## PtAg₂Au (No. 123)
PET-OMAD-S (machine-learned potential) results
remark: doubtful: the cell and its end members may not have kept one structure
excess enthalpy over a mechanical mixture of Pm3̄m PtAg₃ and Pm3̄m PtAu₃: -25.83 meV atom⁻¹